Simulation summary

| compound | symmetry | case | method | remark | calculated smallest direct gap [eV] |
|---|---|---|---|---|---|
| MoSeTe | - | sheet | HSE06@PBE | - | 1.594 |
| GeBi2Sb2Te7 | P3m1, no. 156 | ε_biax = -2.4% in the (0001) plane, all other strains zero | AM05 | doubtful: the gap is so narrow that the bands may be crossed or inverted | 0.228 |
| ScInGaAlS6 | R3, no. 146 | - | MS2 | - | 2.178 |
| half-Heusler ScNiSb | F-43m, no. 216 | - | r2SCAN | - | 1.359 |